Bi2Se2Te, nanosheet by LAK => theoretical minimum vertical band gap 1.853 eV
TiMoSeS (P3m1) by DFT (PBE) => elastic modulus C33 304.5 GPa, elastic modulus C44 132.2 GPa
ordered Cd0.25Mg0.75Se0.5S0.5 (Cm), 1/1 SL by HSE06@PBE => theoretical E_g 3.16 eV
LaScTa2O8 (I-4) by revPBE => theoretical E_g 3.85 eV
ordered YAlSi0.5Ge0.5 (C2/m), 2/2 SL by rSCAN (remark: doubtful: it includes the strain energy of another functional's geometry) => E_f -0.72 eV atom⁻¹
zirconium(IV) sulfide, nanosheet, double layer, interlayer rotation 180°, S at the Zr top site by r²SCAN+rVV10 => theoretical minimum vertical band gap 1.959 eV
CuIr (P4/nmm), 2/2 SL by DFT (PBE) => orientation-averaged ρλ product 10.06 10⁻¹⁶ Ω m², basal-plane ρλ 9.518 10⁻¹⁶ Ω m², ρλ product along [001] 11.35 10⁻¹⁶ Ω m², Poisson's ratio from the Hill-averaged bulk and shear moduli 0.292, longitudinal wave velocity of the polycrystalline aggregate 4.685 km/s, isotropic aggregate V_S 2.537 km/s
ordered Sn0.5Ge0.5SSe (P3m1), 2/2 SL by PBE+D3(BJ) => volume 22.4 A^3/atom